DFT results

formula, symmetry, functional, lowest photon energy with direct absorption coefficient α_dir ≥ 1 μm⁻¹ [eV], computed absorption onset relative to the band gap [eV], lowest photon energy with direct absorption coefficient α_dir ≥ 10 μm⁻¹ [eV], direct absorption coefficient at 589 nm [per μm], maximum theoretical PV efficiency for a 0.5-micrometer-thick absorber (direct absorption only) [%]
NiPNO5, Pmn21, r2SCAN+U+rVV10 shifted to the HSE06 gap, 2.82, 0.11, 2.85, 0.00, 6.4